Calculated properties

crystal & symmetry & case & theory & refractive index at 2000 nm & birefringence at 2000 nm \\
\hline
Na₂Pd₄Pt₃S₈ & No. 71 & gap: HSE06, wavelength: 2000, thickness: 500 & r²SCAN+rVV10 with independent particles and HSE06's gap, at 2000 nm & 3.29 & 0.907 \\
AgCoS2 & R-3m & gap: own, wavelength: 2000, thickness: 500 & r²SCAN+rVV10 with independent particles and r²SCAN+rVV10's gap, at 2000 nm & 3.79 & 0.044 \\